crystal	space group	case	theory	remark	result
WO$_3$	P2$_1$2$_1$2$_1$	molybdenum atom occupying a tungsten lattice site, 1 out of 8	PBEsol	doubtful: the cells may differ in a second way, such as a distortion that only some of them made, so their differences needn't come from the stated change	lattice constant a 5.445 Å; lattice constant b 5.455 Å; lattice constant c 7.408 Å; change in volume per atom 0.825 %
Cr3Si-type AlMo$_3$	-	cobalt atom occupying a molybdenum lattice site, 16.7% Co-doped	TM	-	density of states within about 0.4 eV of the Fermi level 0.669 states/eV per atom; spin polarisation near the Fermi level 2.07 %; net spin moment of the cell 1.165 μB; largest spin moment on one atom 1.017 μB
V$_3$NbN$_5$	Cm	-	PET-MAD-S 1.6 (machine-learned potential)	-	volume 10 Å³/atom
AuK$_5$P$_2$	R$\bar{3}$m	-	vdW-DF2	-	calculated band gap 1.1 eV
AuFr$_5$Br$_4$	I4/mmm	-	PET-MAD-S 1.6 (machine-learned potential)	without LO-TO splitting	highest zone-center phonon 62 cm-1
GaCuCa$_4$	I422	neutral gallium vacancy, 24-atom supercell	PBEsol	-	density of states within about 0.4 eV of the Fermi level 0.894 states/eV per atom
As2OS2	C2/m	-	r²SCAN+D3(BJ)	-	electron effective mass 0.44 m_e
Ti$_3$Se$_4$	P6$_3$/m	-	r²SCAN+SOC	doubtful: the average over energy may be far from the value at the Fermi level itself, and can even change the other way	density of states within about 0.4 eV of the Fermi level 0.595 states/eV per atom
MgCa$_2$Te$_2$S	Immm	-	SevenNet-0 (machine-learned potential)	doubtful: the cell and its end members may not have kept one structure	energy of mixing from Ca2MgS3 and Ca2MgTe3 in the Immm structure 35.83 meV/atom
AlPt$_5$	P$\bar{6}$2m	-	HSE06	-	calculated band gap 0.0 eV
W$_3$Si$_4$	I4/mmm	-	r2SCAN	-	density of states within about 0.4 eV of the Fermi level 0.199 states/eV per atom
MnFe2Ni2	P4/mmm	(110) surface, 3.5 Å film	HSE06	doubtful: it includes the strain energy of another functional's geometry	surface energy 1.7 J/m2
CuPdF$_6$	R$\bar{3}$	nickel atom occupying a copper lattice site, 1 out of 4	r2SCAN	-	substitution energy -1.4 eV
HfGa2	Cmmm	-	TM	doubtful: it includes the strain energy of another functional's geometry	formation energy -0.6 eV/atom
MgRbSbBr$_6$	P312	-	PBEsol	without LO-TO splitting	highest zone-center phonon 249 cm-1
Zn$_3$Cu$_4$	R$\bar{3}$	aluminum atom occupying a zinc lattice site, 16.7% Al-doped	r2SCAN	-	density of states within about 0.4 eV of the Fermi level 0.242 states/eV per atom